First-principles data

YAu2Zn4 (P42/mnm)
functional: r2SCAN
resistivity times mean free path along worst axis: 18.7 ×10⁻¹⁶ Ω m²